At the GGA-PBEsol level, TiNb2Co4Zn (No. 123) shows a density of 8.53 g/cm³, an energy above competing phases of 115 meV/atom and a states at Fermi level of 0.85 per eV per atom. At the r²SCAN level, FeScAlVN4 (No. 160) shows a density of 4.74 g/cm³, an energy above competing phases of 162 meV/atom, a cohesive energy of 5.68 eV/atom and a states at Fermi level of 0.17 per eV per atom. According to r2SCAN+rVV10, HfC2O5 (No. 2) has a net moment of 0.0 μB/atom. At the r2SCAN+rVV10 level, Ni3SnTe4 (P-3m1) shows an energy of formation of -0.3 eV/atom. At the r²SCAN level, Y7B (No. 38) shows an energy of formation of -0.1 eV/atom. At the r²SCAN level, Ca3SnO4 (Pmc21) shows a density of 4.14 g/cm³, an energy above competing phases of 72 meV/atom, a cohesive energy of 5.34 eV/atom and a states at Fermi level of 0.02 per eV per atom. According to r²SCAN, K4CdSF4 (I4/mmm) has an energy of formation of -2.4 eV/atom. According to r²SCAN, Ca2TiF6 (No. 164) (remark: the magnetic order is undecided) has a largest atomic moment of 1.46 μB, a magnetisation of 0.20 T and a lead of parallel spins over the best other order of 0.0 meV per magnetic atom. According to r2SCAN+D4, Ag2HgGeTe4 (No. 82) has a volume of 32 Å³/atom. At the r2SCAN+rVV10 level, Hf2MoO7 (P21/c) shows a volume of 12 Å³/atom. At the r2SCAN+rVV10 level, Mn2GeTaSe6 (No. 6) shows an energy of formation of -0.7 eV/atom. At the HSE level, rhombohedral BiFeO3 (R3c) shows a calculated band gap of 3.5 eV.